BPH$_{3}$F$_{5}$ [R3]; DFT-HSE06; computed band gap: 8.77 eV
CsPbInSe$_{3}$ [Cmcm]; DFT-HSE06; computed band gap: 1.54 eV
KCuTe [P63/mmc]; DFT-HSE06; computed band gap: 1.65 eV
ThTeCl2 [C2/m]; r²SCAN+rVV10; computed band gap: 1.45 eV
Li2MoO4 [I4/mmm]; DFT-r2SCAN; computed band gap: 4.31 eV
MgCAs$_{2}$ [I$\bar{4}$2d]; DFT-HSE06; computed band gap: 0.40 eV
Li$_{5}$CuAs$_{2}$ [Pmmn]; DFT-HSE06; computed band gap: 0.36 eV
Hf$_{2}$Ta$_{7}$C$_{8}$O$_{2}$ [R$\bar{3}$m]; r²SCAN+rVV10; computed band gap: 0.00 eV
TlPdF$_{3}$ [Pm$\bar{3}$m]; DFT-HSE06; computed band gap: 3.44 eV
SrSnS$_{3}$ [Pnma]; DFT-r2SCAN; computed band gap: 1.11 eV
CsNaMgO$_{2}$ [C2/c]; DFT-HSE06; computed band gap: 4.68 eV
KUO$_{2}$(AsO$_{4}$) [Cmme]; DFT-PBE; computed band gap: 2.46 eV